Simulation summary

Task: estimate the r²SCAN+rVV10 result for an inhibitor layer of pyridine (bound by pyridine → pyridine*) on amorphous HfO2 with 6.7 OH per nm² (1.19 nm² cell) (remark: this method missed its lab check on layers' densities and losses; one more molecule would fit; one patch of a glass that a learned potential made; this layer may not form).
Answer: saturation uptake per unit area, until sites run out or further molecules gain over 0.5 eV less than the first 1.7 molecules per nm²

Q: What does r²SCAN with HSE06 band edges give for Ta on Cu's site in Cu2O in Pn-3m (remark: a further charge may be stable)?
A: The q_max (stable charge states) is 3 e.